DFT results

Measurements on Si2ON2 (Cmc21) find a formation enthalpy of -925 kJ/mol (sinoite, 298.15 K). With r²SCAN, we obtain for sinoite (Si2ON2) a formation energy of -1.83 eV/atom.
Calculations on the (001) surface plane of tetragonal scheelite BiVO4 [I41/a] with r2SCAN+rVV10 yield an ionization energy of 7.46 eV.
With r²SCAN, we obtain for LiRh2Si2 (lithium rhodium silicide) [P4/mbm] a shear modulus of 76 GPa and a Young's modulus of 200 GPa.
Calculations on defect chalcopyrite ZnGa2Se4 [I-4] with r2SCAN+rVV10 yield a shear modulus of 29 GPa and a Young's modulus of 71 GPa.